Calculations on Al8As7Sb [No. 6] (-2.4% axial strain in the [010] direction) with LDA yield a me* of 0.29 m_e.
With GLLB-SC, we obtain for RbAgO [I4/mmm] a me* of 0.64 m_e.
With PBEsol, we obtain for Rb2TaNbO6 [No. 25] (under 10 GPa) a me* of 0.39 m_e.
Calculations on SnWS5 [No. 5] with WC (remark: doubtful: the gap is so narrow that the bands may be inverted) yield a me* of 0.21 m_e.
Calculations on HgZn5Se6 [No. 6] ((001) plane strained biaxially by -1%) with PBEsol yield a me* of 0.06 m_e.
Calculations on BaSnTe2 [No. 166] with revPBE yield a me* of 0.22 m_e.
Measurements on BaTiO3 (P4mm) find an electron mass of 6.5 m_e (n-type). Calculations on cubic BaTiO3 (under 4 GPa) with PBE (remark: doubtful: the differences between the cells may be largely numerical noise or rounding) yield a me* of 0.58 m_e.
Calculations on In2GaAlAs4 [No. 25] (-2.4% (100) biaxial strain, out-of-plane dimension fixed) with PBEsol yield a me* of 0.04 m_e.
Calculations on LiAgCSe3 [Cc] with PBEsol yield a me* of 1.82 m_e.
Calculations on Cs2CdPbBr6 [No. 225] ((001) plane strained biaxially by -2%) with PBE yield a me* of 0.26 m_e.
With r²SCAN+rVV10, we obtain for GeHf3O8 [Immm] a me* of 0.57 m_e.
With rVV10, we obtain for GaB3N2As2 [No. 25] (remark: doubtful: the gap is so narrow that the bands may be inverted) a me* of 0.51 m_e.
Calculations on CaCl2 [No. 166] (with the lattice vectors of CdCl2) with LDA yield a me* of 0.77 m_e.
With PBE+D3(BJ), we obtain for SnSiO4 [I41md] a me* of 0.26 m_e.
With PBE, we obtain for Cu2InGaO4 [No. 164] (+2% axial strain in the [0001] direction) (remark: doubtful: the gap is so narrow that the bands may be inverted) a me* of 0.43 m_e.
With PBE+D3(BJ), we obtain for Se [P3121] (+1% uniaxial strain along [11-20]) a me* of 0.11 m_e.
With rev-vdW-DF2, we obtain for Sn3GeSe4 [No. 6] ((001) plane strained biaxially by +1%) a me* of 0.22 m_e.
Calculations on HfGeO4 [No. 119] with LDA yield a me* of 0.51 m_e.
Calculations on Cs2PbSnCl6 [No. 123] (shear strain of +1.5% between the [110] and [001] directions) with vdW-DF-cx (remark: doubtful: the result may have an error that comes from the set-up or the analysis) yield a me* of 0.26 m_e.
Calculations on Mg2GaIn3O8 [No. 166] with r2SCAN yield a me* of 0.28 m_e.
With PBEsol+D3, we obtain for BaB2S4 [No. 9] ((100) plane strained biaxially by +2.4%) (remark: doubtful: the k-points may have missed a band edge, or a crossing of bands) a me* of 1.18 m_e.
With PBEsol, we obtain for Ge2SbS2I3 [No. 63] (under 2 GPa) a me* of 0.20 m_e.
With PBE+D3(BJ), we obtain for demicheleite-(Br) (BiSBr) [No. 62] ((100) plane strained biaxially by +3%) a me* of 0.41 m_e.
Calculations on Se5S [No. 1] with GLLB-SC yield a me* of 0.29 m_e.